First-principles data

crystal  space group  method  result
InLiCs2F6  Fm-3m, cubic  PBE0  calculated minimum direct energy gap 8.52 eV; D_calc 4.96 g cm⁻³; decomposition energy (negative if stable) 35 meV/atom
PdVF6  P2/m  r²SCAN+U  calculated minimum direct energy gap 0.50 eV